Calculated properties

DFT (PBEsol) predicts that a nanosheet of WS₂ has a work function of 5.61 eV.
DFT (PBE) gives a nanosheet of VAlTe₄ (+1.6% biaxial strain in its plane) a work function of 5.00 eV.
DFT (PBEsol) gives a nanosheet of VOBr (+4% uniaxial strain along a shortest lattice vector) a work function of 4.96 eV.
DFT (PBEsol) gives a nanosheet of FeSe (+1% biaxial strain in its plane) (remark: doubtful) a work function of 4.45 eV.
DFT (PBEsol) predicts that a nanosheet of HfSTe (+1.2% biaxial strain in its plane) (remark: doubtful) has a work function of 4.68 eV.
r2SCAN meta-GGA gives a nanosheet of SnCuO₂ (+2% uniaxial strain along a shortest lattice vector) (remark: doubtful) a work function of 5.30 eV.
PW91 gives a nanosheet of MoNbS₄ (+3% uniaxial strain in its plane, at right angles to a shortest lattice vector, other dimensions held) a work function of 6.12 eV.
PBE+SOC predicts that a nanosheet of ReMoS₂Se₂ (+0.75% biaxial strain in its plane) (remark: doubtful) has a work function of 4.05 eV.
DFT (PBEsol) predicts that a nanosheet of ZrSeTe (+2% uniaxial strain in its plane, at right angles to a shortest lattice vector, other dimensions held) has a work function of 4.97 eV.
DFT (PBE) predicts that a nanosheet of VSe₂ has a work function of 5.00 eV.
DFT (PBE) gives a sheet of TaSnSe4 (+1.5% uniaxial strain along a shortest lattice vector) a work function of 5.23 eV.
PBEsol+D3(BJ) gives a nanosheet of MgGeSe₃ (on the lattice of CdGeSe3) (remark: doubtful) a work function of 6.69 eV.
r2SCAN meta-GGA gives a nanosheet of Mo₃TaSeTe₇ (remark: doubtful) a work function of 4.63 eV.
vdW-DF2 gives a nanosheet of GeSb₂S₄ (remark: doubtful) a work function of 6.59 eV.
PW91 gives a nanosheet of VOCl a work function of 5.30 eV.
DFT (PBE) predicts that a nanosheet of W₂NbS₆ (-1% biaxial strain in its plane) has a work function of 5.76 eV.
DFT-LDA predicts that a nanosheet of SnZrSe₄ has a work function of 5.98 eV.
DFT (PBEsol) gives a nanosheet of WTaS₂Se₂ (+1.6% uniaxial strain in its plane, at right angles to a shortest lattice vector) (remark: doubtful) a work function of 5.62 eV.
DFT (PBEsol) gives a sheet of VGe2As (-1% biaxial strain in its plane) a work function of 4.46 eV.
DFT (PBEsol) gives a nanosheet of HfSeTe a work function of 4.82 eV.
DFT-LDA predicts that a nanosheet of TaS₂ has a work function of 5.26 eV.
DFT (PBE) gives a nanosheet of VWS₄ (+2.4% biaxial strain in its plane) a work function of 5.99 eV.
r2SCAN meta-GGA gives a nanosheet of NbSe₂ a work function of 5.67 eV.
HSE03 gives a nanosheet of SnTiSe₄ (remark: doubtful: this k-mesh is coarse for a metal) a work function of 5.73 eV.
PW91 gives a sheet of HfBiCl (+3% biaxial strain in its plane) (remark: doubtful) a work function of 3.84 eV.
DFT-LDA predicts that a nanosheet of AsVSe₄ (on the lattice of AsNbSe4) (remark: doubtful) has a work function of 5.47 eV.
revPBE gives a sheet of CuSn3O4 (remark: doubtful) a work function of 4.52 eV.
DFT (PBEsol) predicts that a nanosheet of CoBr₂ (+2.4% uniaxial strain along a shortest lattice vector) has a work function of 5.69 eV.
DFT (PBE) gives a nanosheet of PtTaS₄ a work function of 5.16 eV.
r2SCAN meta-GGA predicts that a nanosheet of NbTaPdSe₆ has a work function of 5.19 eV.
DFT (PBE) gives a sheet of Sr2CuO2I2 (-0.5% biaxial strain in its plane) a work function of 6.07 eV.
TPSS predicts that a nanosheet of C (-0.5% biaxial strain in its plane) has a work function of 4.10 eV.